Calculated properties

crystal, symmetry, case, method, remark, result
CaMg2Sb2, P-3m1, "(0001)-oriented surface, 7.5-Å-thick slab", PET-OMAD-S (machine-learned potential), -, γ_surf 0.56 J/m²
3R-NbS2, R3m, "sheet, 5 layers", PBE+D3(BJ), -, density of states within about 0.2 eV of the Fermi energy 0.857 states/eV per atom
InGaS2, Pmn21, "Cl substituting for S (next to 2 Ga and 1 In), 1 in 16", r2SCAN, doubtful: it relaxed to a cell whose proportions differ from the given one's by over 8%, calculated largest energy gap near the Fermi level 1.770 eV; calculated electronic gap between occupied and empty levels 0.000 eV
ordered Mg0.75Zn0.25Se0.75Te0.25, P1, -, LDA, -, formation energy referenced to the Cm phases of Zn4Se3Te and Mg4Se3Te 0.456 meV per atom
ordered Sn0.5Ge0.5S0.5Se1.5, Cm, "atomically thin sheet, 1 layer thick", HSE06@PBE, -, calculated bandgap 0.89 eV
1T-PtSe2, P-3m1, "sheet, 1 layer", r2SCAN+rVV10, -, calculated minimum direct energy gap 1.776 eV
HfGeO4, Cmmm, "neutral Li interstitial, 24-atom cell, from the pure elements", MACE-MPA-0 (machine-learned potential), -, formation enthalpy -0.96 eV
Bi2O2Se, I4/mmm, "(101) surface, 7.4 Å film", PBEsol, -, calculated bandgap 1.69 eV